DFT results

PBEsol0 run on Be4ZnTe5 [I-4m2] finished: onset of strong absorption (10 per μm) = 4.577 eV, reflectance at 589 nm = 20.00 %, refractive index at 589 nm = 2.618, extinction coefficient at 589 nm = 0.000, refractive index at 193 nm = 3.542, extinction coefficient at 193 nm = 2.998
SCAN0 run on AgAlGeS4 [I-4], -1% uniaxial strain along [001] finished: onset of strong absorption (10 per μm) = 4.440 eV, reflectance at 589 nm = 16.64 %, refractive index at 589 nm = 2.378, extinction coefficient at 589 nm = 0.000, refractive index at 193 nm = 3.013, extinction coefficient at 193 nm = 1.278
HSE06 run on Na2HgSiSSe3 [Cm] finished: onset of strong absorption (10 per μm) = 3.016 eV, reflectance at 589 nm = 18.68 %, refractive index at 589 nm = 2.522, extinction coefficient at 589 nm = 0.002, refractive index at 193 nm = 2.195, extinction coefficient at 193 nm = 1.194
GW (G0W0@PBEsol) run on Cs3H2F [P-3m1] finished: onset of strong absorption (10 per μm) = 5.186 eV, reflectance at 589 nm = 5.282 %, refractive index at 589 nm = 1.597, extinction coefficient at 589 nm = 0.000, refractive index at 193 nm = 1.733, extinction coefficient at 193 nm = 0.286
SOGGA11 run on Sc2InGa2N5 [I4mm] finished: onset of strong absorption (10 per μm) = 3.091 eV, reflectance at 589 nm = 26.95 %, refractive index at 589 nm = 3.138, extinction coefficient at 589 nm = 0.241, refractive index at 193 nm = 2.266, extinction coefficient at 193 nm = 2.043
PBEsol run on CaLaAgSe3 [P21/m] finished: onset of strong absorption (10 per μm) = 2.326 eV, reflectance at 589 nm = 31.02 %, refractive index at 589 nm = 3.488, extinction coefficient at 589 nm = 0.286, refractive index at 193 nm = 1.836, extinction coefficient at 193 nm = 1.990
r2SCAN+rVV10 run on H2Ca2O3 [P-3m1], -0.8% uniaxial strain along [11-20] finished: onset of strong absorption (10 per μm) = 5.605 eV, reflectance at 589 nm = 7.182 %, refractive index at 589 nm = 1.732, extinction coefficient at 589 nm = 0.000, refractive index at 193 nm = 1.898, extinction coefficient at 193 nm = 0.451
PBEsol run on CaFeAs2O6 [R3] finished: onset of strong absorption (10 per μm) = 1.068 eV, reflectance at 589 nm = 20.69 %, refractive index at 589 nm = 2.380, extinction coefficient at 589 nm = 0.762, refractive index at 193 nm = 1.877, extinction coefficient at 193 nm = 1.071
r2SCAN run on scheelite lutetium vanadate, +3% uniaxial deformation along [110] finished: onset of strong absorption (10 per μm) = 3.362 eV, reflectance at 589 nm = 18.53 %, refractive index at 589 nm = 2.512, extinction coefficient at 589 nm = 0.000, refractive index at 193 nm = 2.135
HSE06 run on Cd2HgSe2Te [P3m1] finished: onset of strong absorption (10 per μm) = 2.232 eV, reflectance at 589 nm = 25.68 %, refractive index at 589 nm = 2.999, extinction coefficient at 589 nm = 0.387, refractive index at 193 nm = 1.789, extinction coefficient at 193 nm = 1.753
SCAN0 run on CsBrF6 [R-3m] finished: onset of strong absorption (10 per μm) = 6.172 eV, reflectance at 589 nm = 5.786 %, refractive index at 589 nm = 1.633, extinction coefficient at 589 nm = 0.000, refractive index at 193 nm = 2.912, extinction coefficient at 193 nm = 1.156
PBEsol run on Cd5Hg3S8 [P3m1], ordered, space group P3m1, 12% unlike pairs finished: onset of strong absorption (10 per μm) = 2.150 eV, reflectance at 589 nm = 23.60 %, refractive index at 589 nm = 2.807, extinction coefficient at 589 nm = 0.451, refractive index at 193 nm = 2.523, extinction coefficient at 193 nm = 1.940
mTASK run on Bi2SiN2O2 [P-3m1] finished: onset of strong absorption (10 per μm) = 3.265 eV, reflectance at 589 nm = 21.08 %, refractive index at 589 nm = 2.697, extinction coefficient at 589 nm = 0.009, refractive index at 193 nm = 2.299, extinction coefficient at 193 nm = 1.527
TPSS run on Mg3SSe2 [Immm] finished: onset of strong absorption (10 per μm) = 4.050 eV, reflectance at 589 nm = 20.74 %, refractive index at 589 nm = 2.672, extinction coefficient at 589 nm = 0.000, refractive index at 193 nm = 2.063, extinction coefficient at 193 nm = 2.176
r2SCAN run on Ga2GeS5 [Cmcm] finished: onset of strong absorption (10 per μm) = 2.199 eV, reflectance at 589 nm = 27.41 %, refractive index at 589 nm = 3.163, extinction coefficient at 589 nm = 0.314, refractive index at 193 nm = 2.157, extinction coefficient at 193 nm = 1.668
HSE06 run on Ca2Ga2O5 [Ima2], +2.4% uniaxial deformation along [010] finished: onset of strong absorption (10 per μm) = 5.478 eV, reflectance at 589 nm = 8.907 %, refractive index at 589 nm = 1.851, extinction coefficient at 589 nm = 0.000, refractive index at 193 nm = 2.161, extinction coefficient at 193 nm = 0.260